Calculated properties

With r2SCAN, we obtain for ScCuZnAl in #216 a lattice constant a of 6.248 Å, a density of 5.470 g/cm³ and a mean distance to the nearest neighbour of 2.705 Å.
With rVV10, we obtain for MnGe2I6 in C2/m a lowest optical phonon at the zone centre (negative if imaginary) of 35.59 cm⁻¹.
With SevenNet-l3i5 (machine-learned potential), we obtain for Mg2NiN2 in C2/m (remark: without LO-TO splitting) a top optical phonon of 667 cm⁻¹.
With r2SCAN, we obtain for Mg2Ge2AsP3 in #5 (remark: doubtful) a mean electron mass of 0.39 electron masses.
With LDA, we obtain for GaAlN2 in #166 (+1.5% uniaxial strain along [0001]) an energy relative to the unstrained cell of 3.668 meV/atom and a uniaxial stress, positive in tension of 8.967 GPa.
With HSE06, we obtain for Ru2W3CN4 in P3m1 (on the lattice of Ti2W3CN4) a calculated band gap of 0.00 eV.
Calculations on Ti3RuRh2 in P4/mmm with PBEsol yield an energy of formation of -0.74 eV per atom.
Calculations on Cu2CdGeSe2Te2 in #42 with optB86b-vdW (remark: doubtful: it includes the strain energy of another functional's geometry) yield an energy of formation of -0.20 eV per atom.